| Compound | Symmetry | Theory | Remark | Average volume per atom [A^3/atom] |
|---|---|---|---|---|
| TaWN2 | P3m1 | PET-OMat-S (machine-learned potential) | - | 13 |
| Zn2Pb2SSe3 | Pm, no. 6 | GGA-PBE | doubtful | 26 |
| In3AlGa4Sb8 | R3m, no. 160 | LDA | - | 30 |
| hafnium(IV) carbide (HfC) | P-6m2, no. 187 | GGA-PBEsol | - | 13 |